DFT results

crystal & space group & system & theory & remark & result \\
\hline
one Mn atom adsorbed on 2% biaxially tensile-strained free-standing pristine monolayer 1H-WSe2 & - & - & rev-vdW-DF2 on r2SCAN+rVV10 geometries & not checked against measurements; assumes that the spin changes freely & through-plane migration barrier across the sheet from the landing site 0.64 eV; activation energy for penetration of the sheet from its lowest-energy site 1.45 eV \\
reaction Si2H6* + Cl* → SiH3SiH2* + HCl* on Si-terminated IrSi(011) (axes b < a < c) precovered with 8.9 Cl per nm² & - & slab cell with a surface area of 1.57 nm² & harmonic transition-state theory on optB88-vdW//rev-vdW-DF2 & the same calculation in rev-vdW-DF2 missed its lab check on clean surfaces' barriers & log10 of the forward reaction rate per site in s⁻¹ at unit coverages and 200 °C -3.7; log10 of the forward reaction rate per site in s⁻¹ at unit coverages and 300 °C -1.0; log10 of the forward reaction rate per site in s⁻¹ at unit coverages and 400 °C 0.8; common logarithm of the rate constant of the back reaction in s⁻¹ per site, at 300 °C and unit coverages -4.9 \\
MoF5 adsorbed on Mo(110) precovered with 10.7 O per nm² & - & 1.12 nm² cell & r2SCAN+rVV10//rev-vdW-DF2 & the same calculation in rev-vdW-DF2 missed its lab check on clean surfaces; the layer rearranges into a higher form than its reference, and a lower one may exist; an adsorbed state may be short-lived; it may split as it lands; the layer has a lower arrangement that the search missed & adsorbate binding energy (negative = attractive) -2.28 eV; change in E_ads with respect to the pristine surface (positive = less strongly bound) 2.24 eV \\
CH3OH(ads) on Ir(111) precovered with cyclopentadienyl (Cp) groups at 1.9 per nm² & - & slab cell with a surface area of 1.61 nm² & rev-vdW-DF2 & the layer has a lower arrangement that the search missed & q_Bader(ads) -0.07 e; Δφ on adsorption 0.12 eV; upper end of the adsorbate's harmonic vibrational spectrum 3318 1/cm \\
zinc blende ZnSe & - & N at the Se position (N_Se), charge state -1, free-carrier scattering neglected, defect concentration 1 × 10²⁰ cm⁻³ & PBEsol (partly with r2SCAN force constants) + T-matrix and Boltzmann transport & the same calculation in r2SCAN missed its lab check on dopants that give free carriers; the defect's scattering is probably a little low & κ_L reduction at room temperature 18 %; Δ(1/κ) at room temperature 12 m K/kW \\
monoclinic hafnium oxide & - & W at the Hf position (W_Hf), optimal growth conditions for doping, W at 0 eV and Hf at -5.11 eV on a chemical-potential scale where the pure elements are 0 & r2SCAN with HSE06 band edges & not checked against measurements & formation energy in the -4 charge state with the Fermi level at the valence band maximum 21.92 eV \\
one Cs atom on free-standing graphene with a divacancy whose 4 rim atoms are replaced by N and O in turn & - & - & RPBE on r2SCAN+rVV10 geometries & not checked against measurements & through-plane migration barrier across the sheet from the landing site 5.91 eV \\
β-silicon nitride & P63/m, No. 176 & Hg at the Si position (Hg_Si), charge -3, spin 1/2, about Cs symmetry, nucleus: Hg with 3 N at 2.21 to 2.42 Å, part of the defect and with the most spin & PBEsol on HSE06 geometries & this charge is never the stable one & net spin within the atom's Voronoi cell 0.411 electrons \\
Pd2Si (palladium silicide) & P-62m, No. 189 & Li at the Pd position (Li_Pd), most favorable crystallographically distinct site, rich conditions limited only by the pure elements or spontaneous vacancies, no other intermetallics or compounds included & optB86b-vdW on r2SCAN geometries & not checked against measurements & dissolution energy of Li from bulk Li (Pd-rich) -0.01 eV; dissolution energy of Li from bulk Li (Si-rich) -1.02 eV \\
amorphous In-Ga oxide (In:Ga = 1:5) & - & In atom (with a share of the trapped electrons; neighbours O at 2.16, 2.16, 2.22 and 2.35 Å; nearest metal Ga at 2.66 Å; 5.17 Å from the defect) at interstitial H (charge -1; as a hydroxyl; nearest metals Ga at 2.5 Å, In at 2.7 Å, Ga at 2.7 Å, Ga at 2.9 Å and Ga at 2.9 Å) & LAK on r2SCAN geometries & such values missed their lab check, which had only other elements; a learned potential made the glass; metals trap two of the electrons, and in HSE06 such forms are almost never as stable as charge +1; the sign means little, as η is near 1 & quadrupole coupling constant C_Q of ¹¹⁵In 319 MHz; EFG tensor asymmetry 0.93 \\
bare (010)-oriented β-Ga2O3 surface & - & surface Ga atom (bonded to 3 O, and to S of the adsorbate; 0.1 Å below the adsorbate-free surface's top heavy atom) beside intact adsorbed EtSH, areal coverage of 0.73 per square nanometer & HSE06 ΔSCF on r2SCAN+rVV10 geometries & its lab check passed, but had no case like this; the surface is metastable, as it has a lower form; its calibration, in a metal, may not carry over; at best metastable, as a reacted form is lower & Ga 2p3/2 binding energy (referenced to the vacuum level of the adsorbate-free surface, calibrated to one measured line) 1123.02 eV \\
step AlCl3* + CuI* → AlCl3I* + Cu* on the η2-CuAl(001) surface terminated by Al/Cu (setting b < c < a) & - & - & optB88-vdW//rev-vdW-DF2 & the same calculation in rev-vdW-DF2 missed its lab check; the barrier may be too low, as DFT didn't follow the whole path & E_a relative to separately adsorbed reactants 1.50 eV \\
a single Ru adatom on α-cristobalite SiO2(101) with 4.9 Cl per nm² & - & unreacted with the surface & HSE06+D3(BJ)//r2SCAN+rVV10 & the same calculation in r2SCAN+rVV10 missed its lab check; may include a change of the surface itself; rests on an intact structure that is metastable against reacting with the surface & energy released on adsorbing a free atom from vacuum (positive if exothermic) 0.78 eV \\
amorphous InGaZnO_x (In/Ga/Zn molar ratio 2/3/1) & - & O atom (neighbours Ga at 1.86 Å (which has 4 O), Ga at 1.93 Å (5 O), In at 2.24 Å (6 O); 2.55 Å from the defect) at interstitial H (charge -1; as H on metal; nearest metals Ga at 1.7 Å, Zn at 1.7 Å, Ga at 2.5 Å, In at 3.5 Å and In at 3.6 Å) & r2SCAN & such values missed their lab check; a learned potential made the glass; usually not the lowest form at this charge; includes a lasting rearrangement of the glass & ¹⁷O C_Q 3.43 MHz; EFG tensor asymmetry 0.63 \\
C2H2* dissociation to 2 CH* on the Al termination of Ni2Al3(10-11) & - & - & RPBE//rev-vdW-DF2 & not checked against measurements & reaction energy relative to isolated adsorbed species, without coadsorbate interactions -1.43 eV \\
4H-silicon carbide & - & F interstitial adjacent to vanadium at the Si position, 4H polytype, charge -2, spin 1, on the hexagonal site of Si, about Cs symmetry, nucleus: Si with 4 C at 1.84 to 1.89 Å, 3.08 Å from the atom with the most spin, mean of 3 alike & DD-PBE0 on HSE06 geometries & the isotropic part lacks core polarization & ²⁹Si a_iso -16.3 MHz; silicon-29 dipolar hyperfine coupling constant (A∥ − A_iso)/2 -0.82 MHz \\
aqueous-phase scission of the Si–Si bond in SiF3-SiF3 (a molecular model of silicon) by HF & - & with 3 extra explicit water molecules and 1 M etchant, via an associative route & ωB97M-V/SMD//B3LYP-D4 & this method missed its lab check; rough, as its top isn't a saddle & free energy of activation ΔG_act (25 °C, max. rise from reactants or any prior minimum) 59.6 kJ mol⁻¹; log10(k_Eyring/s⁻¹) per bond at 25 °C with 1 mol/L etchant 2.4; log10 k_Eyring (second order, per bond, k in L mol⁻¹ s⁻¹, dilute limit, 25 °C) 8.6 \\
zinc blende SiGe & - & Ga–Ga defect pair (Ga_Si–Ga_Si), an ordered alloy, charge -1, spin 1/2, about C2v symmetry, nucleus: Si with 4 Ge at 2.40 Å, 6.05 Å from the atom with the most spin, mean of 2 alike & PBEsol on HSE06 geometries & the cell is far too small for this state; the isotropic part lacks core polarization & ²⁹Si a_iso -4.62 MHz; silicon-29 dipolar hyperfine coupling constant (A∥ − A_iso)/2 -2.68 MHz \\
In2O3 (amorphous) & - & O atom (bonded to 4 In; 3.46 Å from the defect) at an O vacancy (charge +2; the missing O was bonded to 3 In; nearest metals In at 2.1 Å, In at 2.2 Å, In at 2.4 Å, In at 2.8 Å and In at 3.3 Å) & HSE06 on r2SCAN geometries & such values missed their lab check; a learned potential made the glass & ¹⁷O C_Q -3.21 MHz \\
diamond cubic Si & Fd-3m & Bi on Si's site next to Pt on Si's site, charge 0, spin 1/2, about Cs symmetry, nucleus: Si with 4 Si at 2.35 to 2.36 Å, 5.6 Å from the atom with the most spin & HSE06 & the ground state is unsure; the isotropic part lacks core polarization & ²⁹Si a_iso -29.8 MHz; silicon-29 dipolar hyperfine coupling constant (A∥ − A_iso)/2 -4.05 MHz \\
the Si adatom on Si-terminated C11b MoSi2(112) & - & top atoms shifted to the lowest form found in the cut's own cell & RPBE + transition-state theory with r2SCAN vibrations & the same calculation in r2SCAN missed its lab check on pure metals' adatoms; may depend on the cell's size; this form of the face wouldn't be stable in equilibrium & log10[D_d (cm²/s)] across [11-1] at T = 300 °C -7.5 \\
the reaction Hf(CH2)(CH3)Cp2* → Hf(CH3)Cp2* + CH2* on Si-terminated HfSi(210) (axes b < c < a) & - & - & harmonic transition-state theory on rev-vdW-DF2 & this method missed its lab check on barriers & base-10 logarithm of the forward reaction rate constant in s⁻¹ at 200 °C 3.5; base-10 logarithm of the forward reaction rate constant in s⁻¹ at 300 °C 5.2; base-10 logarithm of the forward reaction rate constant in s⁻¹ at 400 °C 6.4; common logarithm of the rate constant of the back reaction in s⁻¹ per site, at 300 °C and unit coverages 2.9 \\
SiH4* → SiH3* + H* on the Si-terminated TaSi2(10-12) surface with 3.9 N(CH3)2/nm² preadsorbed & - & slab cell with a surface area of 1.53 nm² & harmonic transition-state theory on rev-vdW-DF2 & this method missed its lab check on clean surfaces' barriers; the layer rearranges into a higher form than its reference, and a lower one may exist & base-10 logarithm of the forward reaction rate constant in s⁻¹ at 200 °C 12.9; base-10 logarithm of the forward reaction rate constant in s⁻¹ at 300 °C 13.0; base-10 logarithm of the forward reaction rate constant in s⁻¹ at 400 °C 13.0; log10 γ (reaction probability per gas-phase collision with the surface, no blocking by the layer, 300 °C) -1.6 \\
theta-alumina & - & Ga–F defect pair (Ga_Al–F_O), most stable geometry for each charge state & HSE06 & the pair may not be bound; not checked against measurements & ΔE^f (q = +1, E_F = E_v, hydrostatic, ΔV/V_0 = -1.5%) 73 meV; ΔE^f (q = +1, E_F = E_v, hydrostatic, ΔV/V_0 = +1.5%) -74 meV; formation energy at -2% (001) biaxial strain relative to the unstrained crystal, charge state +1, Fermi level at the valence band maximum 137 meV; formation energy at +2% (001) biaxial strain relative to the unstrained crystal, charge state +1, Fermi level at the valence band maximum -146 meV; strain-induced shift in formation energy for charge state q = +1 with E_F at the valence band maximum, uniaxial stress along [100], ε = -1% 10 meV; strain-induced shift in formation energy for charge state q = +1 with E_F at the valence band maximum, uniaxial stress along [100], ε = +1% -12 meV \\
wurtzite GaN & P63mc & Li on Ga's site next to Mn on Ga's site, charge +1, spin 1/2, about Cs symmetry, nucleus: Ga with 4 N at 1.92 to 2.00 Å, 3.17 Å from the atom with the most spin, mean of 2 alike & HSE06 & the ground state is unsure; may not be the lowest state of this charge; may be spin-contaminated; the isotropic part lacks core polarization & principal value of A(⁶⁹Ga) closest to zero 60.6 MHz; ⁶⁹Ga principal hyperfine coupling constant (second largest in magnitude) 61.9 MHz; principal value of A(⁶⁹Ga) with the greatest magnitude 74.2 MHz \\
gallium aluminum phosphide (Ga3AlP4) & P-43m, No. 215 & Ba at the Al position (Ba_Al), alloy with ordered site occupancies & r2SCAN & - & Q_Bader(Ba), q = 0 1.29 e; Q_Bader(Ba), q = -1 1.29 e \\
Nb(t-C4H9)F4(g) + e⁻ → NbF4(g) + t-C4H9⁻(g) & - & - & PBE0-D3(BJ)//ωB97X-D3(BJ) & not checked against measurements & minimum energy thermochemically required for the reaction at 0 K 2.13 eV \\
amorphous InGaZnO4 (cooled at 3 K/ps) & - & O atom (of those within 4 Å) whose 1s level changes most at an O vacancy (charge +2) & LAK on r2SCAN geometries & such values missed their lab check; a learned potential made the glass; some sites aren't minima in HSE06; some sites include a lasting rearrangement of the glass & mean absolute value of C_Q(O-17) over the 3 sites bonded to 3 In 5.30 MHz; site-averaged ¹⁷O quadrupolar coupling magnitude abs(C_Q) over 4 sites bonded to 1 In, 1 Ga and 1 Zn 4.00 MHz; site-averaged ¹⁷O quadrupolar coupling magnitude abs(C_Q) over 4 sites bonded to 1 In, 1 Ga and 2 Zn 2.58 MHz \\
a shorted capacitor of polar (Pca21) Hf0.5Zr0.5O2 (111) between Pt(111) electrodes & - & 6 cation planes thick, ordered alloy, fcc Pt strained to fit the film, abrupt single-domain model, polarization counted from cubic fluorite, with 1/2 H added for each outermost cation at its top interface & PBEsol with a finer k-mesh on r2SCAN+rVV10 geometries & not checked against measurements; an electrode reconstructed & areal energy difference ΔE/A (polarised up minus polarised down) 0.11 J/m^2 \\
reaction in water of the H2PO4⁻ anion with the silicon nitride model compound Si(NH2)2F-N(SiH3)2 to break the Si–N bond & - & with 3 extra explicit water molecules and 1 M etchant, via an associative route & ωB97M-V/C-PCM//B3LYP-D4 & this method missed its lab check & Gibbs energy change ΔG for forming the prereaction complex from the separated reactants at 25 °C 24.3 kJ mol⁻¹; first transition-state free energy with respect to infinitely separated reactants (silicon–oxygen bond formation and hydrogen transfer, 25 °C) 33.9 kJ mol⁻¹; relative free energy ΔG of the adduct IM1 at 25 °C (separated reactants taken as zero) -8.9 kJ mol⁻¹; G_rel of the 2nd TS (H transfer, 25 °C, reference: reactants at infinite separation) 12.1 kJ mol⁻¹; free energy of intermediate 2 (an adduct) with respect to the isolated reactants at 25 °C -1.6 kJ mol⁻¹; ΔG‡ of TS3 for Si–O formation with H transfer at 25 °C, measured from the separated reactants 22.8 kJ mol⁻¹ \\
transition state of the gas-phase protolysis MoH2Cp2 + HBr → MoHCp2Br + H2 & - & singlet-state reaction & ωB97X-D3(BJ) & - & forming H–H bond length 0.78 angstrom; forming-bond H-H bond order (Mayer) 0.79 \\
hafnium- and carbon-doped cubic rocksalt Al0.75Sc0.25N (2.08% of cation sites and 2.08% of anion sites, respectively) & - & relaxed lattice parameters and positions (zero stress), one Al35Sc12HfCN47 SQS, no configurational averaging & r2SCAN+rVV10 & - & ECN of Al 5.8; d_mean(Al), bond length 2.060 angstrom; ECN of Sc 5.9; d_mean(Sc), bond length 2.159 angstrom; ECN of Hf 5.9; d_mean(Hf), bond length 2.146 angstrom \\